Simulation summary

PBEsol run on Cd7HgSe8 [P3m1], As substituting for Se (site 4 of 8), 1 in 24 finished: calculated HOMO-LUMO energy gap ΔEHL = 0.000 eV
r2SCAN+SOC run on In3Ga2AlSb6 [P2], Ge substituting for Ga, 1 in 4 finished: calculated HOMO-LUMO energy gap ΔEHL = 0.000 eV
PBEsol run on ZrTi2Sn2Se10, neutral tin vacancy defect in a sheet, 30-atom cell finished: calculated HOMO-LUMO energy gap ΔEHL = 0.000 eV
vdW-DF-C09 run on thortveitite (scandium pyrosilicate), manganese atom occupying a scandium lattice site, 1 in 6 finished: calculated HOMO-LUMO energy gap ΔEHL = 0.710 eV
r2SCAN run on monoclinic ZrGe2N4 [Cc], vanadium atom occupying a zirconium lattice site, 1 in 4 finished: calculated HOMO-LUMO energy gap ΔEHL = 0.791 eV
HSE06 run on Li7VN4 [P42/nmc], neutral N-on-Li antisite (next to 4 Li, 4 N and 2 V), 48-atom cell finished: calculated HOMO-LUMO energy gap ΔEHL = 1.809 eV
HSE12 run on monoclinic LiAuS2 [C2/m], phosphorus atom occupying a sulfur lattice site, 12.5% P finished: calculated HOMO-LUMO energy gap ΔEHL = 0.000 eV
PBEsol run on trigonal In2GaAl3Sb6 [P3m1], neutral indium vacancy defect (site 1 of 2), 36-atom cell (remark: doubtful: the moment doesn't fit the electron count, so bands are partly filled on this k-mesh) finished: calculated HOMO-LUMO energy gap ΔEHL = 0.000 eV
r2SCAN run on orthorhombic Ca3SiO [Imma], scandium atom occupying a calcium lattice site (11-fold site), 4.17% Sc finished: calculated HOMO-LUMO energy gap ΔEHL = 0.000 eV
r2SCAN run on tetragonal Sr3Mn2O7 [I4/mmm], neutral oxygen vacancy defect (site 3 of 3), 48-atom cell (remark: not the ground state; doubtful) finished: calculated HOMO-LUMO energy gap ΔEHL = 0.000 eV
HSE06 run on trigonal Ga9NAs8 [P31m], neutral arsenic vacancy defect (site 1 of 3), 36-atom cell (remark: doubtful: a missing or small moment may come from starting with too little spin, or none) finished: calculated HOMO-LUMO energy gap ΔEHL = 0.000 eV
HSE06 run on monoclinic RuOsTe4 [P2/m], neutral tellurium-on-osmium antisite defect, 24-atom cell (remark: doubtful: the moment doesn't fit the electron count, so bands are partly filled on this k-mesh) finished: calculated HOMO-LUMO energy gap ΔEHL = 0.000 eV, total magnetic moment per cell = 0.751 Bohr magnetons, largest local spin magnetic moment μ_spin = 0.105 Bohr magnetons
PBEsol run on α-NaVO3 [C2/c], F substituting for O (2-fold site), 1 in 24 finished: calculated HOMO-LUMO energy gap ΔEHL = 0.110 eV
HSE06 run on Ge7S2Se4Te [R3m], Sb substituting for Te, 1 in 4 finished: calculated HOMO-LUMO energy gap ΔEHL = 0.000 eV
DD-r2SCANH run on cubic TiPdPb [F-43m], aluminum atom occupying a lead lattice site, 1 in 8 finished: calculated HOMO-LUMO energy gap ΔEHL = 0.000 eV
r2SCAN run on cubic tricopper nitride [Pm-3m], arsenic atom occupying a copper lattice site, 1 in 24 finished: calculated HOMO-LUMO energy gap ΔEHL = 0.000 eV
HSE06 run on rhombohedral In3Ga4P7 [R3m], neutral gallium-on-phosphorus antisite defect (site 7 of 7), 42-atom cell finished: calculated HOMO-LUMO energy gap ΔEHL = 0.000 eV
HSE06 run on YAuOSe [Cmme], N substituting for O, 1 in 8 finished: calculated HOMO-LUMO energy gap ΔEHL = 0.000 eV
r2SCAN+rVV10 run on Ag2ZnSiO4 [Pc], Au substituting for Zn, 1 in 4 finished: calculated HOMO-LUMO energy gap ΔEHL = 0.110 eV
HISS run on 2H-molybdenum(IV) selenide, vanadium atom occupying a molybdenum lattice site, 25% V finished: calculated HOMO-LUMO energy gap ΔEHL = 0.000 eV, total magnetic moment per cell = 1 Bohr magnetons, largest local spin magnetic moment μ_spin = 1.257 Bohr magnetons
rev-vdW-DF2 run on orthorhombic In2Ga2PAs3 [Cmm2], aluminum atom occupying an indium lattice site, 1 in 8 finished: calculated HOMO-LUMO energy gap ΔEHL = 0.097 eV
LDA run on tetragonal Ta2VO6 [P42/mnm], tin atom occupying a vanadium lattice site, 1 in 4 (remark: not the ground state) finished: calculated HOMO-LUMO energy gap ΔEHL = 0.000 eV
HSE06 run on GaAlSe2, Bi substituting for Se (next to 3 Ga) in a sheet, 25% Bi finished: calculated HOMO-LUMO energy gap ΔEHL = 0.000 eV
HSE06 run on pyrite-type PdN2 [Pa-3] finished: calculated HOMO-LUMO energy gap ΔEHL = 0.174 eV
MS-B86bl run on cubic Hf2C [Fd-3m], niobium atom occupying a hafnium lattice site, 1 in 32 finished: calculated HOMO-LUMO energy gap ΔEHL = 0.000 eV
LDA run on hexagonal tungsten silicide [P6222], yttrium atom occupying a tungsten lattice site, 1 in 9 finished: calculated HOMO-LUMO energy gap ΔEHL = 0.000 eV
HSE06 run on monoclinic In5P2Sb3 [Cm] finished: calculated HOMO-LUMO energy gap ΔEHL = 0.028 eV
mBEEF run on In2Al2PSb3 [Pm], Si substituting for Sb (site 1 of 3), 1 in 12 finished: calculated HOMO-LUMO energy gap ΔEHL = 0.000 eV
r2SCAN+D3(BJ)-ATM run on orthorhombic InGa6P7 [Imm2], neutral phosphorus self-interstitial, 28-atom cell finished: calculated HOMO-LUMO energy gap ΔEHL = 0.000 eV
HSE06 run on orthorhombic Ca2CoCuN2 [Pmmm], neutral cobalt vacancy defect, 24-atom cell finished: calculated HOMO-LUMO energy gap ΔEHL = 1.377 eV, total magnetic moment per cell = 3 Bohr magnetons, largest local spin magnetic moment μ_spin = 2.292 Bohr magnetons
r2SCAN0 run on orthorhombic cesium tribromocuprate(II) [C2221], neutral copper vacancy defect, 40-atom cell (remark: doubtful) finished: calculated HOMO-LUMO energy gap ΔEHL = 0.984 eV, total magnetic moment per cell = 1 Bohr magnetons
HSE06 run on orthorhombic InGaB2P4 [Amm2], lead atom occupying an indium lattice site, 1 in 4 finished: calculated HOMO-LUMO energy gap ΔEHL = 0.000 eV